crystal & symmetry & system & method & remark & result \\
\hline
PtAg5 & P-62m, hexagonal & (10-10) face, slab thickness = 4.3 Å & LDA & - & mean density of states in a window of roughly ±0.2 eV centred on E_F 0.326 states/eV per atom \\
AgZrPO5 & C2/c, monoclinic & Ge_{P}, on 1 of 4 sublattice sites & PBEsol & - & energy of substitution 3.7 eV \\
Cr4VTe8 & P-3m1, trigonal & Cd_{Cr} (8-fold site), on 1 of 8 sublattice sites & PET-OMat-S (machine-learned potential) & - & energy of substitution 0.3 eV \\
pyrite IrO2 & - & Br_{O}, 12.5% Br substitution & HSE06 & - & mean density of states in a window of roughly ±0.4 eV centred on E_F 0.546 states/eV per atom \\
La2AlSi & Amm2, orthorhombic & - & r²SCAN & - & mean density of states in a window of roughly ±0.2 eV centred on E_F 0.859 states/eV per atom; Fermi velocity averaged over the Fermi surface 2.653 10⁵ m/s \\
TaRhAl2 & P4/mmm & (110) surface, 4.1 Å film & PBEsol & doubtful & mean density of states in a window of roughly ±0.2 eV centred on E_F 0.611 states/eV per atom \\
NbSn2TeS3Se2 & Cm & - & MACE-MPA-0 (machine-learned potential) & doubtful: it includes the strain energy of another functional's geometry & formation energy from the elements -0.4 eV/atom \\
Ni6SnTeSe & I4mm, tetragonal & (100) face, slab thickness = 5.6 Å & HSE06 & - & calculated bandgap energy 0.0 eV \\
MgCdIn4O8 & R3m & neutral Mg interstitial, 28-atom cell, from the pure elements & PBEsol & - & energy of formation -0.2 eV \\
Mg2CdY3Au2Ag & Amm2, orthorhombic & - & PBEsol & - & formation energy from the elements -0.6 eV/atom \\
CaIn2SnBi2 & Pmc2_1, orthorhombic & (110) face, slab thickness = 12.7 Å & HISS & - & mean density of states in a window of roughly ±0.2 eV centred on E_F 0.263 states/eV per atom \\
Sc4Pt2AgZn & R-3m, rhombohedral & - & PBEsol & - & C33 189.2 GPa; C44 36.09 GPa; ν_VRH 0.348; polycrystalline longitudinal sound velocity 4.491 km s⁻¹; isotropic aggregate V_S 2.169 km s⁻¹; elastic Debye temperature θ_D 277.8 K \\
Ti3Ni2Si3 & Cmcm & neutral Ti vacancy (15-fold site), 48-atom cell, from the pure elements & r²SCAN & - & energy of formation 3.6 eV \\
ordered Cd0.4Hg0.2Zn0.4Se & R3m, rhombohedral & - & SG4 & doubtful: the gap is so narrow that the bands may be crossed or inverted & calculated direct band gap 0.116 eV \\
Mo2Se3Te & P2/m & sheet, 2 layers & HSE12s & - & electron affinity χ 3.6 eV \\
MnAl4 & I4/m & - & PBEsol+SOC & - & magnetic moment 0.3 μB/atom \\
gamma-CsPbI3 & - & (010) face, slab thickness = 9.5 Å & LAK & - & electron affinity χ 2.8 eV \\
VSe & Pnma, orthorhombic & - & PET-OMat-S (machine-learned potential) & - & formation energy from the elements -0.5 eV/atom \\
MgSc3In2 & P4/mmm & (110) surface, 5.0 Å film & LDA & - & mean density of states in a window of roughly ±0.2 eV centred on E_F 1.361 states/eV per atom \\
ScRhPtSn & I-4m2, tetragonal & Co_{Rh}, on 1 of 8 sublattice sites & HISS & - & mean density of states in a window of roughly ±0.4 eV centred on E_F 0.222 states/eV per atom; near-E_F spin polarization 2.72 %; net spin magnetisation per cell 1.962 μ_B; largest on-site spin moment 1.891 μ_B \\
In2Ga6As5Sb3 & P3m1 & Ge substituting for Sb (next to 1 Ga and 3 In), 1 in 9 & PBEsol & - & calculated HOMO-LUMO gap 0.000 eV \\
MgLa3Pt2AuIn2 & Amm2 & Ge substituting for In, 1 in 8 & HSE06 & - & mean density of states in a window of roughly ±0.4 eV centred on E_F 0.516 states/eV per atom \\
ordered TiPtCuIn0.5Al0.5 & P-4m2, tetragonal & Nb_{Ti} (14-fold site), on 1 of 8 sublattice sites & r²SCAN & - & energy of substitution 0.8 eV \\
HfTiSSe3 & Pm & sheet, 2 layers & N12 & doubtful & electron work function 5.2 eV \\